When Ca2Cu2PAs in P-6m2 is calculated with DFT-r2SCAN, the formation energy is -1.0 eV/atom.
We ran DFT-PBEsol on Mg2In2O5 in P63/mmc and found that its formation energy is -2.1 eV/atom.